- wurtzite BeO (No. 186), Ru at an interstitial site (Ru_i), using elemental reference phases for the atomic chemical potentials: HSE06 (remark: a lower state may be missing; a hybrid suits this metal reservoir poorly; not checked against measurements) formation energy with Fermi level in mid gap 11.32 eV, most stable charge with Fermi level in mid gap 2 e, formation energy with Fermi level at valence band top (charge +4) -0.12 eV, formation energy with Fermi level at valence band top (charge +3) 0.15 eV, formation energy with Fermi level at valence band top (charge +2) 1.76 eV, formation energy with Fermi level at valence band top (charge +1) 6.98 eV
- wurtzite ZnO, Sc replacing Zn (Sc_Zn), using elemental reference phases for the atomic chemical potentials: HSE06 (remark: a hybrid suits this metal reservoir poorly; not checked against measurements) formation energy with Fermi level in mid gap -5.39 eV, most stable charge with Fermi level in mid gap 1 e, formation energy with Fermi level at valence band top (charge +1) -6.67 eV
- 3C-SiC (No. 216), N at an interstitial site (N_i), using elemental reference phases for the atomic chemical potentials: r²SCAN with HSE06 band edges (remark: a lower state may be missing; not checked against measurements) formation energy with Fermi level in mid gap 4.17 eV, most stable charge with Fermi level in mid gap 1 e
- rutile SnO2 (No. 136), Ba replacing Sn (Ba_Sn), using elemental reference phases for the atomic chemical potentials: HSE06 (remark: not checked against measurements) formation energy with Fermi level in mid gap 4.93 eV, most stable charge with Fermi level in mid gap -1 e, formation energy with Fermi level at valence band top (charge +2) 3.99 eV, formation energy with Fermi level at valence band top (charge 0) 5.36 eV, formation energy with Fermi level at valence band top (charge -1) 6.36 eV, formation energy with Fermi level at valence band top (charge -2) 7.90 eV
- zinc-blende GeSi, Nb replacing Si (Nb_Si), using elemental reference phases for the atomic chemical potentials: HSE06 (remark: a hybrid suits this metal reservoir poorly; not checked against measurements) formation energy with Fermi level in mid gap 2.91 eV, most stable charge with Fermi level in mid gap -1 e, formation energy with Fermi level at valence band top (charge +1) 2.92 eV, formation energy with Fermi level at valence band top (charge 0) 2.96 eV, formation energy with Fermi level at valence band top (charge -1) 3.46 eV
- greenockite (CdS), Fe replacing Cd (Fe_Cd), using elemental reference phases for the atomic chemical potentials: r²SCAN+rVV10 with HSE06 band edges (remark: not checked against measurements) formation energy with Fermi level in mid gap 0.77 eV, most stable charge with Fermi level in mid gap 1 e
- ZrO2 (P42/nmc), Pt on Zr's site, with the pure elements as reservoirs: rev-vdW-DF2 with HSE06 band edges (remark: not checked against measurements) formation energy with Fermi level in mid gap 10.46 eV, most stable charge with Fermi level in mid gap 0.00 e
- GaInZnO4 (No. 160), Er replacing Zn (Er_Zn), using elemental reference phases for the atomic chemical potentials: r²SCAN with HSE06 band edges (remark: the guest's 4f shell is frozen; not checked against measurements) formation energy with Fermi level in mid gap -5.43 eV, most stable charge with Fermi level in mid gap 1 e
- beta-Ga2O3 (No. 12), Au at an interstitial site (Au_i), using elemental reference phases for the atomic chemical potentials: r²SCAN with HSE06 band edges (remark: a lower state may be missing; not checked against measurements) formation energy with Fermi level in mid gap 4.15 eV, most stable charge with Fermi level in mid gap 1 e
- diamond (C), Cl at an interstitial site (Cl_i), using elemental reference phases for the atomic chemical potentials: rev-vdW-DF2 with HSE06 band edges (remark: a lower state may be missing; not checked against measurements) formation energy with Fermi level in mid gap 21.12 eV, most stable charge with Fermi level in mid gap 0.00 e
- ZrHfO4 (No. 2), Zn replacing Zr (Zn_Zr), ordered alloy, chemical potentials referenced to the elemental phases: HSE06 (remark: a hybrid suits this metal reservoir poorly; not checked against measurements) formation energy with Fermi level in mid gap 7.68 eV, most stable charge with Fermi level in mid gap -2 e, formation energy with Fermi level at valence band top (charge 0) 10.37 eV, formation energy with Fermi level at valence band top (charge -2) 13.13 eV
- 2H-WSe2 (P63/mmc), Fe on W's site, with the pure elements as reservoirs: rev-vdW-DF2 with HSE06 band edges (remark: not checked against measurements) formation energy with Fermi level in mid gap 2.19 eV, most stable charge with Fermi level in mid gap 0.00 e
- α-Al2O3 (No. 167), C replacing O (C_O), using elemental reference phases for the atomic chemical potentials: r²SCAN with HSE06 band edges (remark: not checked against measurements) formation energy with Fermi level in mid gap 9.78 eV, most stable charge with Fermi level in mid gap -1 e
- bixbyite In2O3, Y replacing In (Y_In), at the 24d position, 6 × O at ⟨d⟩ = 2.19 Å, all Δμ = 0 relative to the elements: rev-vdW-DF2 with HSE06 band edges (remark: not checked against measurements) formation energy with Fermi level in mid gap -4.74 eV, most stable charge with Fermi level in mid gap 0.00 e
- wurtzite GaN (P63mc), Zr on Ga's site, with the pure elements as reservoirs: r²SCAN with HSE06 band edges (remark: not checked against measurements) formation energy with Fermi level in mid gap -1.89 eV, most stable charge with Fermi level in mid gap 1 e
- rutile TiO2, vanadium replacing Ti, using elemental reference phases for the atomic chemical potentials: rev-vdW-DF2 with HSE06 band edges (remark: not checked against measurements) formation energy with Fermi level in mid gap 1.75 eV, most stable charge with Fermi level in mid gap 1 e
- YAG (Y3Al5O12) (Ia-3d), Ru on Y's site, with the pure elements as reservoirs: r²SCAN with HSE06 band edges (remark: not checked against measurements) formation energy with Fermi level in mid gap 9.59 eV, most stable charge with Fermi level in mid gap 0.00 e
- ZnTe (F-43m), P on Te's site, with the pure elements as reservoirs: r²SCAN+rVV10 with HSE06 band edges (remark: not checked against measurements) formation energy with Fermi level in mid gap 0.45 eV, most stable charge with Fermi level in mid gap -1 e
- cubic AlSb, As replacing Al (As_Al), using elemental reference phases for the atomic chemical potentials: HSE06 (remark: not checked against measurements) formation energy with Fermi level in mid gap 1.89 eV, most stable charge with Fermi level in mid gap 0.00 e, formation energy with Fermi level at valence band top (charge +2) 1.02 eV, formation energy with Fermi level at valence band top (charge +1) 1.24 eV, formation energy with Fermi level at valence band top (charge 0) 1.89 eV
- 2H-MoSe2, W replacing Mo (W_Mo), using elemental reference phases for the atomic chemical potentials: r²SCAN+rVV10 with HSE06 band edges (remark: not checked against measurements) formation energy with Fermi level in mid gap 0.41 eV, most stable charge with Fermi level in mid gap 0.00 e
- zinc-blende AlAs (No. 216), Si at an interstitial site (Si_i), using elemental reference phases for the atomic chemical potentials: HSE06 (remark: a lower state may be missing; not checked against measurements) formation energy with Fermi level in mid gap 3.88 eV, most stable charge with Fermi level in mid gap 2 e, formation energy with Fermi level at valence band top (charge +2) 1.79 eV, formation energy with Fermi level at valence band top (charge 0) 4.33 eV, formation energy with Fermi level at valence band top (charge -1) 6.33 eV
- tetragonal perovskite TiBaO3, Mg replacing Ba (Mg_Ba), using elemental reference phases for the atomic chemical potentials: rev-vdW-DF2 with HSE06 band edges (remark: the perfect host is probably unstable at 0 K; not checked against measurements) formation energy with Fermi level in mid gap 2.46 eV, most stable charge with Fermi level in mid gap 0.00 e
- t-HfO2, B replacing Hf (B_Hf), using elemental reference phases for the atomic chemical potentials: r²SCAN with HSE06 band edges (remark: not checked against measurements) formation energy with Fermi level in mid gap 5.61 eV, most stable charge with Fermi level in mid gap -1 e
- β-Si3N4, Ag at an interstitial site (Ag_i), using elemental reference phases for the atomic chemical potentials: r²SCAN with HSE06 band edges (remark: a lower state may be missing; not checked against measurements) formation energy with Fermi level in mid gap 3.11 eV, most stable charge with Fermi level in mid gap 1 e
- cubic InAs (F-43m), Br-on-As substitution, Δμi = 0 for all elements, relative to the elemental phases: r²SCAN+rVV10 with HSE06 band edges (remark: not checked against measurements) formation energy with Fermi level in mid gap -0.40 eV, most stable charge with Fermi level in mid gap 2 e
- CuAu-ordered AlGaAs2, In replacing Al (In_Al), ordered alloy, chemical potentials referenced to the elemental phases: r²SCAN with HSE06 band edges (remark: not checked against measurements) formation energy with Fermi level in mid gap 0.62 eV, most stable charge with Fermi level in mid gap 0.00 e
- ferroelectric TaLiO3 (No. 161), Zr replacing Ta (Zr_Ta), using elemental reference phases for the atomic chemical potentials: r²SCAN with HSE06 band edges (remark: not checked against measurements) formation energy with Fermi level in mid gap -0.10 eV, most stable charge with Fermi level in mid gap -1 e
- 2H-WS2 (P63/mmc), Sc on W's site, with the pure elements as reservoirs: r²SCAN+rVV10 with HSE06 band edges (remark: not checked against measurements) formation energy with Fermi level in mid gap -0.76 eV, most stable charge with Fermi level in mid gap -1 e
- C-type Y2O3, Be replacing Y (Be_Y), Wyckoff site 8a, coordination number 6 with O ligands, mean distance 2.28 Å, each chemical potential equal to the energy per atom of the pure element: rev-vdW-DF2 with HSE06 band edges (remark: not checked against measurements) formation energy with Fermi level in mid gap 5.15 eV, most stable charge with Fermi level in mid gap -1 e
- diamond-cubic Ge (No. 227), substitutional Ru dopant (Ru_Ge), using elemental reference phases for the atomic chemical potentials: rev-vdW-DF2 with HSE06 band edges (remark: an unsure finite-size correction; not checked against measurements) formation energy with Fermi level in mid gap 1.24 eV, most stable charge with Fermi level in mid gap 0.00 e
- cubic TiSrO3, La replacing Sr (La_Sr), using elemental reference phases for the atomic chemical potentials: HSE06 (remark: a hybrid suits this metal reservoir poorly; not checked against measurements) formation energy with Fermi level in mid gap -2.65 eV, most stable charge with Fermi level in mid gap 1 e, formation energy with Fermi level at valence band top (charge +1) -4.31 eV
- sinoite (Si2ON2), Fe replacing Si (Fe_Si), using elemental reference phases for the atomic chemical potentials: HSE06 (remark: a hybrid suits this metal reservoir poorly; not checked against measurements) formation energy with Fermi level in mid gap 3.38 eV, most stable charge with Fermi level in mid gap -1 e, formation energy with Fermi level at valence band top (charge +1) 5.36 eV, formation energy with Fermi level at valence band top (charge 0) 5.56 eV, formation energy with Fermi level at valence band top (charge -1) 6.67 eV, formation energy with Fermi level at valence band top (charge -2) 11.32 eV